Calculated properties

According to DFT-r2SCAN, NiCu12Ga3 (P63/mmc, No. 194) has a calculated bandgap of 0.0 eV.
At the r2SCAN+rVV10 level, Cs2Rb2PdTe2Cl2(110) (Pbam, No. 55) (another cut of the same face) shows a surface energy of 0.3 J/m².
According to DFT-r2SCAN, YZr2N3 (P-3m1, No. 164) has a bulk modulus B of 230 GPa.
According to r2SCAN+rVV10, BaUO4(101) (Pbcm, No. 57) has a surface energy of 1.0 J/m².
At the a fit to the RPA's screening (on r2SCAN's bands) level, Cs2LiScCl6 (Fm-3m) shows a screening wave vector of 1.29 Å⁻¹.
According to r2SCAN+rVV10, TlHf4Te5 (P-6m2, No. 187) has a volumetric mass density of 10.18 g/cm3, an atomization energy per atom of 4.92 eV atom⁻¹ and a density of states at the Fermi level of 0.35 per eV per atom.
According to DFT-r2SCAN, CdSnSe2 (R-3m) has a bulk modulus B of 61 GPa.
According to DFT-r2SCAN, La2MgGe2 (P4/mbm, No. 127) has a calculated bandgap of 0.0 eV.
At the DFT-r2SCAN level, Ni3Pt5 (Im-3m, No. 229) shows a maximum local magnetic moment of 1.01 μB, a magnetization of 0.49 T, a magnitude of the spin polarisation of the Fermi-level density of states of 65 % and a ferromagnetic stabilization energy relative to the lowest competing magnetic order of 23 meV per magnetic atom.
At the DFT-r2SCAN level, Ba24AuIn16P31 (P1, No. 1) shows an atomic volume of 31 A^3/atom.
According to DFT-r2SCAN, a neutral O vacancy in Ca2SnO4 (Pbam) has a net moment change per monovacancy (ΔM_vac) of 0.00 μB.
According to DFT-r2SCAN, MoNiP8 (P-31c) has a formation enthalpy of -0.3 eV atom⁻¹.
According to r2SCAN+rVV10, SiPSe (C2, No. 5) has a bulk modulus B of 29 GPa.
According to DFT-HSE06, Li2MgO2 (Pmma) has a magnetization M of 0.0 μB/atom.
According to DFT-r2SCAN, BaSr(CN2)2 (P4/nbm, No. 125) has a formation enthalpy of -0.9 eV atom⁻¹.
According to HSE06 with spin-orbit coupling, Pb3Bi2S6 (R-3m, No. 166) has an Eg,dir − Eg (HSE06+SOC) of 0.00 eV and a HSE06 energy gap without minus with spin-orbit interaction of 0.54 eV.
At the DFT-r2SCAN level, CaThB4C2 (R-3m, No. 166) shows a bulk modulus B of 138 GPa.
At the DFT-r2SCAN level, TaPd8Cu6 (P-31m, No. 162) shows a bulk modulus B of 183 GPa.
According to DFT-r2SCAN, In17PaMo2TcO36 (P1, No. 1) has a volumetric mass density of 7.16 g/cm3, a formation energy with respect to competing phases of 40 meV per atom and an atomization energy per atom of 4.89 eV atom⁻¹.
At the DFT-r2SCAN level, V13O16 (I-43m, No. 217) shows a formation enthalpy of -2.5 eV atom⁻¹.
At the DFT-r2SCAN level, α-ZrW2O8 shows a modulus of rigidity of 32 GPa and a Young modulus of 88 GPa.
At the DFT-r2SCAN level, Na2CaMo6Se8 (P1) shows a bulk modulus B of 39 GPa.
According to DFT-HSE06, SbB3S6 (R3, No. 146) has a calculated bandgap of 1.8 eV.
According to r2SCAN+rVV10, La2Y2NiBi3S (R3m, No. 160) has a magnetization M of 0.0 μB/atom.
At the DFT-r2SCAN level, Sc2CuSi2(301) (P4/mbm, No. 127) shows a surface energy of 1.5 J/m².
According to r2SCAN+rVV10, SrPbS2 (I41/amd, No. 141) has a bulk modulus B of 57 GPa.
According to DFT-r2SCAN, the (21-31) surface of Mg2CdS3 (P3m1) has a surface energy of 0.7 J/m².
At the DFT-r2SCAN level, AgCuI2 (I-42d, No. 122) shows a bulk modulus B of 36 GPa.
At the DFT-r2SCAN level, KTbS2 (R-3m, No. 166) shows a formation enthalpy of -2.2 eV atom⁻¹.
According to rev-vdW-DF2, SrSnF6 (R-3) has a formation enthalpy of -3.1 eV atom⁻¹.
According to DFT-r2SCAN, Mg4W3TeO16 (P2, No. 3) has a volumetric mass density of 6.52 g/cm3, a formation energy with respect to competing phases of -2 meV per atom and an atomization energy per atom of 5.71 eV atom⁻¹.
At the the study of doping limits (r2SCAN+rVV10, against HSE06's band edges) level, W4Te7Se (P63mc, No. 186) shows an n-type Fermi-level pinning position below the conduction band edge of -0.67 eV.